Crystal  Symmetry  System  Method  Remark  Result
Mo4AlTa3Nb8  Pm-3m  -  r2SCAN meta-GGA  -  calculated density 10.22 g/cm3; mean nearest-neighbour (NN) spacing 2.814 Å; lattice parameter a 6.509 Å; average distance from Al to its 8 nearest neighbors 2.827 Å; average distance from Ta to its 8 nearest neighbors 2.816 Å
Mo4Cr3  Cmmm  W substituting for Mo (14-fold site), 1 in 16  r2SCAN meta-GGA  -  lattice parameter a 4.802 Å; b 8.313 Å; lattice parameter c 4.910 Å; mean distance between the dopant and its 14 nearest neighbours 2.805 Å; volume change per atom 0.118 %
Pt4GaSi  P4/mmm  Zn substituting for Ga, 1 in 4  DFT (PBEsol)  -  substitutional energy 0.70 eV
Zn3Cd2S2Te3  Cm  indium replacing cadmium (In_Cd) (next to 4 Te), substitution level 1/6  r2SCAN meta-GGA  doubtful: the moment doesn't fit the electron count, so bands are partly filled on this k-mesh  M_tot per cell 0.778 μ_B; maximum local spin moment 0.156 μ_B
pyrite-type palladium diselenide  -  beryllium replacing palladium (Be_Pd), substitution level 1/8  DFT-LDA  -  calculated energy gap between occupied and unoccupied states 0.000 eV
Sr4Ir2NiPtGa8  Cm  -  r2SCAN meta-GGA  -  V/N 21.2 Å3/atom
MoZr2Ge6  C222  neutral molybdenum monovacancy (V_Mo), 36-atom host supercell  SCAN  -  DOS within ~0.4 eV of EF 0.355 states/eV per atom
Be2H3BO5  P1  neutral O vacancy (site 2 of 5), 33-atom cell  r2SCAN+D3(BJ)  -  maximum host-atom displacement 0.180 Å
AlIn2  C2/c  gallium replacing aluminum (Ga_Al), substitution level 1/8  HSE06 hybrid DFT  -  substitutional energy -0.16 eV
Li4Nb4S7O  Cm  -  MACE-MPA-0+D3(BJ) (machine-learned potential)  -  maximum phonon frequency at Γ (simulation cell) 442.5 cm-1; mixing enthalpy with respect to P63/mmc LiNbO2 and P63/mmc LiNbS2 72.94 meV atom⁻¹
Al5Co4Ru  P4/mmm  -  HSE06 hybrid DFT  -  calculated band gap 0.00 eV
rhombohedral vanadium(III) oxide  -  hydrogen replacing oxygen (H_O), 16.7% H doping  DFT (PBEsol)  doubtful: it relaxed to a cell whose proportions differ from the given one's by over 8%  DOS within ~0.4 eV of EF 0.622 states/eV per atom; DOS spin polarization near EF -9.75 %; M_tot per cell 0.841 μ_B; maximum local spin moment 0.996 μ_B